With r²SCAN+rVV10, we obtain for Y$_{3}$CuGe$_{2}$ [#62] a shear modulus of elasticity of 54 GPa and an elastic modulus (E) of 134 GPa. Calculations on Sc$_{7}$Al$_{8}$TiF$_{48}$ [#148] with DFT-r2SCAN yield a shear modulus of elasticity of 36 GPa and an elastic modulus (E) of 70 GPa. Calculations on ilmenite-type TlSbO$_{3}$ with r²SCAN+rVV10 yield a shear modulus of elasticity of 26 GPa and an elastic modulus (E) of 65 GPa. Calculations on Al5Ti3N8 [R-3m] with DFT-r2SCAN yield a shear modulus of elasticity of 208 GPa and an elastic modulus (E) of 500 GPa. Calculations on Mn$_{2}$Ir [#139] with DFT-r2SCAN yield a shear modulus of elasticity of 99 GPa and an elastic modulus (E) of 239 GPa. Calculations on Cu$_{2}$BeGeTe$_{4}$ [#121] with r²SCAN+rVV10 yield a shear modulus of elasticity of 29 GPa and an elastic modulus (E) of 75 GPa. Calculations on Sc$_{4}$PSe$_{3}$ [#65] with DFT-r2SCAN yield a shear modulus of elasticity of 55 GPa and an elastic modulus (E) of 136 GPa. With DFT-r2SCAN, we obtain for UAuGa5 [P4/mmm] a shear modulus of elasticity of 46 GPa and an elastic modulus (E) of 118 GPa.